LuPb3 (I4/mmm) / r²SCAN / calculated bandgap: 0.00 eV
monoclinic Cu2SiS3, compare: mixture / RPBE against the same mixture / RPBE formation energy with respect to the mixture of competing phases: 27 meV per atom
LaNaCs2Sb2 (#115) / r²SCAN / net magnetic moment μ: 0.00 Bohr magnetons per atom
AlBa2S3Cl (#11) / PBE / ρ_calc: 3.32 g/cm^3 / energy relative to competing phases: 98 meV per atom / atomization energy per atom: 4.40 eV per atom
NaBr3 (sodium tribromide) (#12) / r²SCAN / calculated E_g^dir: 2.06 eV
HgSi2O4Cl2 (#11) / r2SCAN+rVV10 / compression modulus: 42 GPa
ZrHfEu2O6 (#225) / PBE / largest site-resolved magnetic moment: 6.84 μB / saturation magnetisation μ_0M_s: 1.14 T / magnetic energy difference ΔE = E_other − E_FM (lowest-energy other order): 2 meV per magnetic atom
NbMnI4 (#164), element: Nb / r2SCAN+U+V / average linear-response Hubbard U (r2SCAN): 3.38 eV / average intersite interaction V with the ligands from r2SCAN linear-response theory: 0.15 eV
AlGeSbO6 (#149) / r²SCAN / ΔH_f: -2.00 eV per atom
Cs2KAlF6 (P-1) / r²SCAN / mean atomic volume: 18.2 A^3/atom
Ag2K5Se2Cl3 (#166) / rev-vdW-DF2 / net magnetic moment μ: 0.00 Bohr magnetons per atom
Mn3CaGeO8 (#8) / r²SCAN / net magnetic moment μ: 0.08 Bohr magnetons per atom